crystal, system, method, cell angle beta [deg], V/N_cation [Å^3]
monoclinic (P21/c) Hf0.5Zr0.5O2 with Ca on 6.25% of the cation sites and Nb on 12.5% of the cation sites, "stress-free, one quasi-random Hf13Zr13Nb4Ca2O64 cell", r²SCAN+rVV10, 99.2, 34.55